First-principles data

BaLaNiTe3 in Cmcm was studied in r2SCAN+rVV10, where its electron effective mass equals 1.60 m0.
Within r²SCAN, Sr<sub>2</sub>Rh<sub>4</sub>GeBi<sub>3</sub> in P-4m2, #115 is found to have a volume per atom of 22.8 Å3/atom.
Ba<sub>4</sub>PdPtCl<sub>2</sub> in P2/m, #10 was studied in HSE, where its calculated VBM–CBM gap equals 0.00 eV.
Within r²SCAN, Sr<sub>2</sub>Rh<sub>3</sub>CuSb<sub>4</sub> in P-4m2, #115 is found to have a first-neighbor distance r(Rh–Sb) of 2.63 angstrom, a first-neighbor distance r(Cu–Sb) of 2.66 angstrom and a first-neighbor distance r(Sr–Rh) of 3.45 angstrom.